Computed values

Within r²SCAN, GaBP₂ (P4̄m2) is found to have a ΔEf of -0.25 eV per atom.

Within GGA-PBEsol, NaTl-type LiZn (Fd3̄m) (+3.6% shear deformation between [001] and [110]) is found to have a λep of 0.429 and an electron mean free path λ (300 K) of 11.72 nm.

Within B3PW91, rock-salt BaS (Fm-3m) is found to have a computed minimum vertical band gap of 3.825 eV. Experiment gives it a smallest direct gap of 3.94 eV (NaCl type, single crystal, 2 K, direct gap at X point).

RuCu (P-6m2) was studied in PBE+SOC, where its density of electronic states g(E) within roughly 0.2 eV on either side of the Fermi level equals 1.241 states/eV per atom and its mean Fermi velocity ⟨vF⟩ equals 3.597 10⁵ m/s.